Calculations on La2CCl (R-3m) (r2SCAN structure) with LAK yield a product ρλ of resistivity and mean free path (constant mean free path, along a) of 15.8 ×10⁻¹⁶ Ω m², a product ρλ of resistivity and mean free path (constant mean free path, along c) of 80.6 ×10⁻¹⁶ Ω m² and a product ρλ of resistivity and mean free path (constant mean free path, from the conductivity's mean over directions) of 21.6 ×10⁻¹⁶ Ω m².
With DFT (r2SCAN), we obtain for an In atom (bonded to 6 O at 2.04 to 2.50 Å) in amorphous In-Ga-Zn-O (In:Ga:Zn = 2:2:1) (quenched, defect-free, sample ID 8) (remark: such values missed their lab check, which had only other elements; a learned potential made the glass) a quadrupole coupling C_Q of ¹¹⁵In of -291 MHz and a field-gradient asymmetry η of 0.55.
With DD-PBE0, we obtain for one N atom replacing one O atom in amorphous In-Ga-Zn oxide (In:Ga:Zn atomic ratio 2:3:1) (avg. over sites) (remark: a learned potential made the glass; not checked against measurements, and a related check on crystals missed; the sites that gave a value needn't be typical) a reaction energy of filling the O vacancy (negative if favourable) (from ½N2, charge 0 when empty and -1 when filled, Fermi level at the conduction band minimum) of -0.37 eV and a reaction energy of filling the O vacancy (negative if favourable) (from ½N2, charge +2 when empty and -1 when filled, Fermi level at the conduction band minimum) of -1.57 eV.
With ωB97M-V/C-PCM//B3LYP-D4, we obtain for water attack on GeH(SiH$_3$)F–H (molecular model of SiGe) with Ge–H bond scission in the aqueous phase (associative route in pure H₂O, 3 explicit waters in addition to the reactants) (remark: this method missed its lab check; the change with temperature is unreliable; ωB97M-V's barriers for Ge and SiGe are far above those from measured etch rates) a log10 of the Eyring rate per bond in s⁻¹ (80 °C, in pure water) of -9.5 and a log10 of the Eyring rate per bond in s⁻¹ (160 °C, in pure water) of -6.9.
Calculations on CaBe2Ge2-type YIr$_2$Si$_2$ (at the r2SCAN equilibrium geometry) with HSE06 + Boltzmann transport with a constant mean free path (remark: the same calculation in r2SCAN missed its lab check; so anisotropic that a polycrystal's value can lie far from the mean) yield an ordinary weak-field Hall coefficient at 295 K (negative if electron-like) (field along a) of 2.78 ×10⁻¹⁰ m³/C, an ordinary weak-field Hall coefficient at 295 K (negative if electron-like) (field along c) of -0.412 ×10⁻¹⁰ m³/C and an ordinary weak-field Hall coefficient at 295 K (negative if electron-like) (averaged over directions) of 1.71 ×10⁻¹⁰ m³/C.
With r²SCAN with HSE06 band edges, we obtain for H$_{\mathrm{i}}$ in A-La$_2$O$_3$ (remark: a lower state may be missing; a charge may not be stable; a further charge may be stable) a highest stable charge of 1 e and a lowest stable charge of -1 e.
Calculations on B2 IrAl (Pm-3m) (r2SCAN structure) with PBEsol + Boltzmann transport with a constant mean free path (remark: not checked against measurements) yield a transverse orbital magnetoresistance Δρ/ρ (averaged over three axes, with field times mean free path at 100 T nm) of 1.3 %, a transverse orbital magnetoresistance Δρ/ρ (averaged over three axes, with field times mean free path at 1000 T nm) of 42 %, a longitudinal orbital magnetoresistance Δρ/ρ (averaged over three axes, with field times mean free path at 100 T nm) of 0.15 % and a longitudinal orbital magnetoresistance Δρ/ρ (averaged over three axes, with field times mean free path at 1000 T nm) of 2.3 %.
Calculations on the reaction Si-C + H2 → Si-H + H-C of one molecule with one Si-C bond in amorphous Si$_{40}$C$_{44}$H$_{60}$ (SiC:H, [H] = 42 at.%) (at one 1.94 Å bond picked for a low transition state, with the attacked Si bonded to 3 C and 1 Si, and the leaving C to 1 H and 3 Si at angles of 105°, 111° and 112° to the bond) with r²SCAN on r²SCAN+rVV10 geometries (remark: the same calculation in r2SCAN+rVV10 missed its lab check on reaction energies; the glass is a bond-switching model) yield a reaction energy (from the free gas and the empty glass, negative if favourable) of -0.09 eV.
With ωB97M-V//ωB97X-D3(BJ), we obtain for the gas-phase dissociative ionization e⁻ + CF3C≡CF → C3F3⁺ + F + 2 e⁻ (parent molecule: tetrafluoropropyne) a thermochemical threshold energy at 0 K of 12.99 eV.
With CCSD(T)//ωB97X-D3(BJ), we obtain for the gas-phase dissociative electron attachment e⁻ + 1,4-C6H4(NH2)2 → C6H7N2 (SMILES [NH]c1ccc(N)cc1) + H⁻ (parent molecule: 1,4-diaminobenzene) (remark: not checked against measurements) a thermochemical threshold energy at 0 K of 2.96 eV.
Calculations on PH$_3$ adsorbed on the Co (0001) facet with detailed balance with unit sticking on RPBE//rev-vdW-DF2 (remark: the same calculation in rev-vdW-DF2 missed its lab check on binding energies; some starts fell apart, so it may be short-lived) yield a log10 of the desorption rate constant in s⁻¹ (200 °C) of 8.2, a log10 of the desorption rate constant in s⁻¹ (300 °C) of 9.4 and a log10 of the desorption rate constant in s⁻¹ (400 °C) of 10.2.
Calculations on an O vacancy with added N near the interface of orthorhombic Hf0.5Zr0.5O2(100) on amorphous SiO2 (d = 0.3 Å from interface 1, in the o-Hf$_{0.5}$Zr$_{0.5}$O$_2$ region) with TASK (remark: one site in one model; a metastable level in HSE06; the same calculation in HSE06 missed its lab check) yield a transition level above valence band of orthorhombic Hf0.5Zr0.5O2 (0/-1) of 1.35 eV.
With ωB97X-D3(BJ), we obtain for gaseous Zr(vinyl)Cl3⁻ (doublet, anion of: trichloro(vinyl)zirconium) a largest Cl-Zr-Cl angle of 128 degrees.
With r²SCAN+rVV10, we obtain for non-polar orthorhombic (Pbcn) HfO2 with Ba on 3.12% of the cation sites and compensating vacancies on 1.56% of the O sites (clamped to the polar phase's (111) plane at +3% biaxial strain, in its own lowest orientation, one quasi-random Hf31BaO63 cell) a mean Bader charge of Ba of 1.55 e, a mean Bader charge of Hf of 2.73 e and a mean Bader charge of O of -1.37 e.
Calculations on the mean line of the regular O atoms 3 to 5.5 Å from the metal in the amorphous Al2O3 in a stack of W(110)/a-Al$_2$O$_3$/W(110) MIM structure with 6.2 added oxygen atoms per nm² with PBEsol on r²SCAN geometries (remark: one small model of the interface; the stack has a lower, rebuilt form) yield a standard deviation over atoms of the initial-state O 1s shift of 0.33 eV.
With LAK on r²SCAN geometries, we obtain for a Ga atom (neighbours O at 1.84, 1.85, 1.85 and 1.89 Å; nearest metal Ga at 3.14 Å; 2.69 Å from the defect) at interstitial H (charge 0; as H on metal; nearest metals Zn at 1.7 Å, Zn at 2.3 Å, In at 2.7 Å, Ga at 2.7 Å and Zn at 3.0 Å) in amorphous In-Ga-Zn oxide (In:Ga:Zn = 1:1:2) (remark: a learned potential made the glass; the isotropic part lacks core polarization; this form is never the stable one in HSE06) an isotropic ⁶⁹Ga hyperfine coupling of -28.7 MHz, a principal ⁶⁹Ga hyperfine value (smallest in size) of -27.9 MHz, a principal ⁶⁹Ga hyperfine value (middle in size) of -28.9 MHz and a principal ⁶⁹Ga hyperfine value (largest in size) of -29.2 MHz.